## (0001) surface of β-Si3N4 covered by 6.0 NH2 and 6.0 NH per nm², reaction N-SiH2I* + NH3 → N-SiH2(NH2)* + HI (co-reactant's ligand exchange; following N-H* + SiH2I2 → N-SiH2I* + HI; the grafted Si is bonded to one NH of the surface), surface cell area 1.50 nm²
transition-state theory on HSE06-D3(BJ)//r2SCAN+rVV10 results
remark: r2SCAN+rVV10 missed its lab check on barriers; the products lie above the transition state
log10 of the rate in s⁻¹ per unoccupied site for gas-phase reactant at 1 Torr crossing the barrier at 100 °C: -0.2
log10 of the rate in s⁻¹ per unoccupied site for gas-phase reactant at 1 Torr crossing the barrier at 200 °C: 0.3
log10 of the rate in s⁻¹ per unoccupied site for gas-phase reactant at 1 Torr crossing the barrier at 300 °C: 0.6
log10 of the rate in s⁻¹ per unoccupied site for gas-phase reactant at 1 Torr crossing the barrier at 400 °C: 0.8
log10 of the rate constant in s⁻¹ from the adsorbed state at 100 °C: 5.6
log10 of the rate constant in s⁻¹ from the adsorbed state at 200 °C: 6.8